First-principles data

compound, space group, system, functional, remark, result
Ge, -, "nearest-neighbor P_{Ge}–C_{Ge} pair, spin-polarized, total moment 1 μB at charge state 0 and 0 μB at charge state -1", r2SCAN, the pair isn't bound at some charges; such values missed their lab check, luminescence band width at 0 K for capture of a hole by the defect with charge -1 0.12 eV
ordered Hf0.5Zr0.5O2, "Pc, no. 7", "Co_{Hf} defect, polar orthorhombic phase, Hf and Zr in alternate (001) planes, charge 0, spin 5/2, about C1 symmetry, nucleus: O with 1 Hf at 2.02 Å, 1 Co at 2.09 Å and 1 Zr at 2.12 Å, 2.09 Å from the atom with the most spin", DD-PBE0 on HSE06 geometries, "a lower, rearranged state exists", ¹⁷O A_iso -12.0 MHz; ¹⁷O anisotropic hfi parameter (A∥ − a)/2 -3.65 MHz; ¹⁷O quadrupolar coupling constant CQ -2.35 MHz; atomic spin population (Voronoi partitioning) 0.140 electrons
the gas-phase protolysis TaI5 + CH3SH → Ta(CH3S)I4 + HI, -, -, PBE0-D3(BJ)//ωB97X-D3(BJ), the same calculation in ωB97M-V missed its lab check on activation energies; the saddle lies below the separated products, singlet TS enthalpy relative to isolated reactants (T = 298 K) 4.6 kJ/mol
Sb_Si at the coincidence-site-lattice interface between Si-terminated CoSi2(111) and bilayer graphene, -, "area per solute 1.10 nm², commensurate at 3:7 surface cells, twist angle of 10.9°, in-plane strains of 0.1% and 0.1% in the graphene", rev-vdW-DF2, "the same calculation in r2SCAN missed its lab check; an idealized interface, with no sites tried inside the graphene", "change in Griffith work of interfacial separation per solute atom (Rice-Wang, negative if embrittling), solute on the CoSi2 fracture surface -0.16 eV"
H2 adsorbed on F-precovered Ir(211) with 14.6 F atoms per nm², -, simulation cell of 1.09 nm² in the surface plane, rev-vdW-DF2, the layer has a lower arrangement that the search missed, d(H–H) in the adsorbate 0.75 angstrom
baddeleyite (ZrO2), -, "nearest-neighbor V_{O}–Nb_{Zr} pair, charge +2, spin 1/2, on the O site with 3 Zr at a mean 2.09 Å, about C1 symmetry, nucleus: O with 3 Zr at 2.07 to 2.11 Å, 3.64 Å from the atom with the most spin", PBEsol on HSE06 geometries, -, ¹⁷O A_iso -5.11 MHz; ¹⁷O anisotropic hfi parameter (A∥ − a)/2 -1.32 MHz; ¹⁷O quadrupolar coupling constant CQ -1.03 MHz; atomic spin population (Voronoi partitioning) 0.021 electrons
hafnon (HfSiO4), -, "Sb_{Hf} defect, q = -2, S = 1/2, near-D2d symmetry", DD-PBE0 on HSE06 geometries, this charge is never the stable one, summed spin population Σρ(Hf) 0.06 electrons; summed spin population Σρ(O) 0.44 electrons; summed spin population Σρ(Sb) 0.48 electrons; summed spin population Σρ(Si) 0.02 electrons
polar orthorhombic (Pca21) HfO2 with Er on 6.25% of the cation sites and compensating vacancies on 1.56% of the O sites, -, "(111) film at -2% biaxial strain, one quasi-random Hf30Er2O63 cell, uniform polarization reversal with the polar and spacer layers swapping roles", r2SCAN+rVV10, not checked against measurements, "polarization reversal barrier 60.5 meV per formula unit; energy of the switched state relative to the initial state, with the dopant sites unchanged 16.4 meV per formula unit; Psp (half the switching charge along c) 53.5 μC/cm²; out-of-plane component of the spontaneous polarization (Ps) 31.9 μC/cm²"
CdTe, -, "nearest-neighbor P_{Te}–Ag_{Cd} pair, charge -1, C3v symmetry, local vibrational mode: the highest of 2, 2-fold degenerate", HSE06 at r2SCAN's lattice, -, "harmonic vibrational frequency (64-site supercell, single k-point) 289 cm^-1"
Cu, "Fm-3m, no. 225", "atomic P_ads on the (111) face, P* on the hcp site in the middle of the terrace (CN = 3 to terrace Cu), one adsorbate per 7.6 Å step length, non-reconstructed (332) vicinal slab, 11.7 Å terraces, close-packed B-step with a triangular microfacet", PBEsol, not checked against measurements, ΔE vs. lowest-energy terrace site 0.03 eV
amorphous In-Ga-Zn oxide (In:Ga:Zn = 1:4:1), -, "O atom (bonded to 3 Ga at 1.84 to 1.91 Å) (the 2nd highest in coupling of 3 such), defect-free, quenched sample 4", HSE06 on r2SCAN geometries, such values missed their lab check; a learned potential made the glass, oxygen-17 quadrupolar coupling C_Q 6.26 MHz
C, "Fd-3m, no. 227", "Ag_{C} defect, q = +2, S = 1/2, approximately C_3v symmetry", r2SCAN on HSE06 geometries, -, summed spin population Σρ(Ag) 0.13 electrons; summed spin population Σρ(C) 0.87 electrons
ZrSi2, "Cmcm, no. 63", "unsupported Ø 0.59 nm nanowire with [001] axial orientation, made, modeled as a periodic Zr2Si4 cell of 6 atoms", RPBE on rescaled r2SCAN geometries, -, highest atom-resolved magnetic moment 0.40 μB; min. on-site moment μ_min (negative if antiparallel to μ_max) 0.00 μB; net magnetic moment per 6-atom cell (sum of atomic moments) 0.80 μB
gas-phase abstraction Ni(EtCp)2 + CH3 → Ni(cyclo[C(CHCH3)CHCHCHCH])(EtCp) + CH4, -, -, ωB97M-V//ωB97X-D3(BJ), "this method missed its lab check on activation energies; spin-contaminated; part of the path wasn't followed, so the barrier may be higher", activation enthalpy at 298 K relative to the separated reactants on the doublet surface 29.2 kJ/mol
gas-phase dissociative ionization e⁻ + As(NMe2)3 → As(NMe2)2 + NMe2⁺ (rearranged) + 2 e⁻, -, -, PBE0-D3(BJ)//ωB97X-D3(BJ), not checked against measurements, thermodynamic threshold (T = 0 K) 8.19 eV
gaseous TaCl4(hfac)⁻, -, "doublet, anion of: tetrachloro(hexafluoroacetylacetonato)tantalum", ωB97X-D3(BJ), -, maximum Hirshfeld spin population on a single Cl atom 0.02; stockholder spin population of the hfac ligand 0.84